Simulation summary

According to ωB97M-V//r²SCAN+rVV10, HfCl4 adsorbed on a full inhibitor layer of 1,2,4-triazole (bound by triazole + OH* → C2H2N3* + H2O; 3.4 per nm²) on amorphous SiO2 with 4.1 OH/nm² (1.45 nm² of surface per supercell) (remark: not checked against measurements; one patch of a glass that a learned potential made; the slab has a lower form) has a ΔE_ads for the molecularly adsorbed state (negative = stable) of -1.74 eV.